We ran r2SCAN+rVV10 on C31P2S15F96 (P1) and found that its volume per atom is 13 Å³/atom.
When Ru2NiCa2 (R-3m) is calculated with DFT (PBEsol), the volume per atom is 25 Å³/atom.